Simulation summary

* Nb3ZrO6 [R-3], Ta dopant on a Nb site (TaNb), substituted fraction x = 1/12: DD-r2SCANH calculated largest eigenvalue gap in the neighborhood of the Fermi level 2.254 eV, calculated E_gap (HOMO-LUMO) 2.254 eV
* Hg2Rb4O(010) slab [C2/m], 6.3 Å thick layer: DFT-LDA work function φ 2.41 eV
* SnHfGe2O8 [Imm2], neutral Hf-on-Ge antisite (HfGe) (site 1 of 2), relative to the pure elements, supercell of 36 atoms: SevenNet-0 (machine-learned potential) E_form -5.91 eV
* Cu2Ca6N4SO [I4/mmm]: HISS density of states within about 0.4 eV of the Fermi energy 0.381 states/eV per atom
* Cr2Co2NiPt3 [Fmmm]: GGA-PBEsol (remark: doubtful) B0 232 GPa
* GaCuAu4(010) slab [Cmmm], 5.4 Å thick layer: vdW-DF3-opt2 work function φ 5.03 eV
* MnRuCoGa [F-43m]: GGA-PBEsol density of states within about 0.2 eV of the Fermi energy 0.913 states/eV per atom, average band velocity magnitude at EF 1.384 10⁵ m/s, spin polarisation in the vicinity of the Fermi level 90.48 %, shear modulus (VRH average) 71.40 GPa, Young's modulus E in the Hill approximation 194.2 GPa, elastic stiffness constant C11 261.4 GPa
* Mn3TaTi2(110) slab [P4/mmm], 4.2 Å thick layer: r²SCAN (remark: doubtful: a missing or small moment may come from starting with too little spin, or none) work function φ 4.20 eV
* NbCs2Cl4I2(100) slab [I4/mmm], 3.9 Å thick layer: GGA-PBEsol density of states within about 0.2 eV of the Fermi energy 1.674 states/eV per atom
* BiZrHf(100) slab [I4mm], 11.2 Å thick layer: optB86b-vdW (remark: doubtful: it includes the strain energy of another functional's geometry) surface energy per unit area 1.73 J/m2
* Zn8PdCa3(100) slab [C2/m], 4.4 Å thick layer: GGA-PBEsol density of states within about 0.2 eV of the Fermi energy 0.601 states/eV per atom
* Au6PdMg [Fmmm]: PET-OMAD-S (machine-learned potential) formation energy -0.25 eV per atom
* PbClBr(110) slab [Pnma], 3.9 Å thick layer: r²SCAN surface energy per unit area 0.17 J/m2
* NbV3Rh4In2 [Amm2]: OFR2 (remark: doubtful: it includes the strain energy of another functional's geometry) formation energy -0.37 eV per atom
* TlAg2AsS4(010) slab [I222], 10.1 Å thick layer: HSE calculated minimum vertical band gap 2.461 eV
* Pb3SSe2 [P2_1/m], neutral missing Se atom (VSe) (site 1 of 2), relative to the pure elements, supercell of 24 atoms: DFT-LDA E_form 2.40 eV
* YFBr2, neutral missing Y atom (VY) in a sheet, 36-atom simulation cell: HSE E_vac − E_CBM 6.60 eV
* CuRh4Sr2Sb3 [P-4m2], neutral missing Rh atom (VRh) (site 3 of 3), 30-atom simulation cell: r²SCAN mean outward NN displacement Δr around the defect -0.135 Å, maximum change in position of a host atom 0.246 Å
* Ga2SeTe2 [Cc], As dopant on a Se site (AsSe), substituted fraction x = 1/6: DFT-LDA total spin magnetic moment of the cell 1 μB, maximum spin magnetic moment on a single atom 0.739 μB
* CuC2NH2Br [P-1], 2D form, 2 layers thick: HISS calculated minimum vertical band gap 2.783 eV
* Tl2HSBr [P21/m], (100) surface, 18.0 Å film: r²SCAN surface energy per unit area 0.16 J/m2
* Ru3PuC [Pm-3m], Hf dopant on a Pu site (HfPu), 25% Hf-doped: BLYP (remark: doubtful: the run may have ended in a false, metastable or unconverged electronic or spin state) density of states within about 0.4 eV of the Fermi energy 1.724 states/eV per atom, total spin magnetic moment of the cell 0.033 μB, maximum spin magnetic moment on a single atom 0.114 μB
* TiPd [P21/m]: r²SCAN unit-cell parameter a 2.782 Å, cell parameter along the b axis 4.549 Å, unit-cell edge length c 4.895 Å, calculated density 8.288 g/cm3, nearest-neighbor distance averaged over all atoms 2.689 Å, lattice parameter β (conventional cell) 93.75 °
* Ba2GaSe [Cmcm]: SG4 (remark: doubtful: it includes the strain energy of another functional's geometry) formation energy -1.15 eV per atom